DFT results

reactant complex of the gas-phase oxidative addition Ru(tmm)(CO)2 + Cl2 → Ru(tmm)Cl2(CO)2, singlet; tmm: trimethylenemethane by ωB97X-D3(BJ) => internuclear distance R(Cl-Cl) of the bond that undergoes scission 2.01 angstrom, Mayer bond order of the Cl-Cl bond cleaved in the reaction 1.01, bond distance d_Ru–Cl of the shorter bond created by the reaction 2.40 angstrom, bond order from Mayer analysis of the shorter Ru–Cl bond formed on going from reactants to products 0.47, Ru···Cl separation for the longer bond made in the reaction 3.68 angstrom, Mayer bond order of the longer Ru-Cl bond formed in the reaction 0.07